DFT results

Na₃InS₂ (#47)
functional: DFT-LDA
bulk modulus B0: 27 GPa

AlGaO₃ (#146), +0.75% (0001) biaxial strain
functional: PET-OMat-S (machine-learned potential)
volume per atom: 9.9 Å^3/atom

Cu₂GeSiO₆ (#146)
functional: GGA-PBEsol
calculated density: 5.758 g/cm³
average nearest-neighbour interatomic distance: 1.848 Å
unit cell dimension a: 4.856 Å
c: 13.72 Å
mean distance d_avg of the 3 nearest atoms from the Cu site: 2.008 Å

Ca₃BN₃ (#123)
functional: HSE03
calculated smallest direct gap: 1.140 eV

Pb₂GeSiO₈ (#82)
functional: SevenNet-l3i5 (machine-learned potential)
softest optical mode frequency at q = 0 (negative if unstable): 64.19 1/cm

L12 NbRu3 (Pm-3m)
functional: GGA-PBE
unit cell dimension a: 3.892 Å
calculated density: 11.15 g/cm³
average nearest-neighbour interatomic distance: 2.752 Å

PbYAsI₂ (#187)
functional: rVV10
calculated smallest direct gap: 0.644 eV

Sn₃Si₅Ge₈ (#25)
functional: GGA-PBE
unit cell dimension a: 4.113 Å
lattice parameter b: 8.235 Å
c: 11.70 Å
calculated density: 4.515 g/cm³
average nearest-neighbour interatomic distance: 2.491 Å

VCl2I2 (Cmmm)
functional: r2SCAN+D3(BJ)
highest spin magnetic moment among all atomic sites: 1.190 μ_B

CuCo₂Ru (#12)
functional: SevenNet-0 (machine-learned potential)
remark: not the ground state
Voigt–Reuss–Hill shear modulus: 34.66 GPa
polycrystalline Young's modulus (Hill): 97.70 GPa
Poisson's ratio νH in the Hill approximation: 0.409
polycrystalline P-wave velocity: 4.812 km/s
polycrystalline transverse sound velocity: 1.885 km/s
Debye temperature from elastic wave velocities: 277.7 K

Mo₂WN₃ (#194)
functional: PET-OMat-S (machine-learned potential)
remark: without LO-TO splitting
highest Γ-point phonon frequency: 567 1/cm

NaYAsBr (P4/mmm), -2% biaxial strain in the (001) plane
functional: GGA-PBEsol
remark: doubtful
DOS near EF (about ±0.2 eV): 0.034 states/eV per atom

Ge₇Sn (#156)
functional: DFT-LDA
volume per atom: 24.0 Å^3/atom

SnGeO4 (Cc)
functional: PBE+D3(BJ)
remark: doubtful: it includes the strain energy of another functional's geometry
ΔEf: -1.43 eV/atom

AlPN₂ (#38), keeping the AlBN₂ lattice
functional: PBE+D3(BJ)
average nearest-neighbour interatomic distance: 1.602 Å
mean distance d_avg of the 3 nearest atoms from the P site: 1.592 Å

TiOHCl (#25), +1.6% (001) biaxial strain
functional: DFT-LDA
remark: doubtful
strain energy per atom: 4.514 meV per atom
mean biaxial stress (tension positive): 3.920 GPa